First-principles data

crystal; symmetry; case; theory; remark; density of states within about 0.2 eV of the Fermi level [states/eV per atom]
Sc4BiTe3; Pmmm; -; optB88-vdW; -; 0.726
Ti6InGaN2; P4/mmm; -; vdW-DF2; doubtful: the average over energy may be far from the value at the Fermi level itself, and can even change the other way; 1.079
Mg₂Hg₂ZnTe₅; No. 160; -; SCAN; -; 0.448
BaTiSe₃; No. 194; -2% [0001] uniaxial strain; DFT-PBEsol; doubtful; 0.396